DFT results

ordered Si<sub>0.5</sub>Sn<sub>0.5</sub> in Pmna, no. 53, (100) surface, 4.2 Å slab, dangling bonds saturated with H
functional: PBEsol
electron affinity χ: 3.32 eV

AgInSeTe in Cc, no. 9, (010) surface, film thickness 8.8 Å
functional: sX-LDA
electron affinity χ: 4.48 eV

AgAlCd<sub>2</sub>O<sub>4</sub> in I-42m, no. 121, (100) surface, film thickness 10.1 Å
functional: HSE12s
remark: doubtful: this k-mesh is coarse for a metal
electron affinity χ: 5.86 eV

Cd3Zn2S3Se2 in Imm2, (100) surface, 6.0 Å film
functional: PBEsol
electron affinity χ: 4.04 eV

SnGeSe4 in P2/m, sheet, 2 layers
functional: r2SCAN+rVV10
electron affinity χ: 5.74 eV

La2Se3 in R-3c, (0001) surface, 6.5 Å film
functional: MS0
electron affinity χ: 2.25 eV

Bi1 H1 O6 Se2 in Cmc2$_1$, 2D sheet, thickness of 3 layers
functional: PBEsol+D3(BJ)
remark: doubtful
electron affinity χ: 2.96 eV

Ga2AlAsTe3 in Cm, (010) surface, 10.2 Å film
functional: HSE06
electron affinity χ: 3.99 eV

MgSO<sub>4</sub> (anhydrous magnesium sulfate) in I-4, no. 82, (100) surface, film thickness 13.1 Å
functional: HSE06
electron affinity χ: 2.82 eV

Ca2Hf3O8 in C2/m, (110) surface, 5.5 Å film
functional: N12
electron affinity χ: 2.17 eV

Sb6S4Te5, sheet
functional: LDA
remark: doubtful
electron affinity χ: 4.55 eV

GdRuO4 in P21/c, (001) surface, 7.2 Å film
functional: r2SCAN
remark: not the ground state; doubtful: the run may have ended in a false, metastable or unconverged electronic or spin state
electron affinity χ: 4.59 eV

Pb<sub>2</sub>SrTe<sub>3</sub> in P-3m1, no. 164, (11-20) surface, film thickness 11.5 Å
functional: HISS
electron affinity χ: 3.37 eV

MgTe<sub>2</sub> (magnesium ditelluride) in Pnnm, no. 58, (010) surface, film thickness 10.6 Å
functional: LDA
electron affinity χ: 4.31 eV

HgMnTe<sub>2</sub> in R-3m, no. 166, (11-20) surface, film thickness 3.8 Å
functional: HSEsol
remark: doubtful: this k-mesh is coarse for a metal
electron affinity χ: 4.08 eV

Zn5S4Se in I-4m2, (100) surface, 5.7 Å film
functional: PBEsol
electron affinity χ: 3.71 eV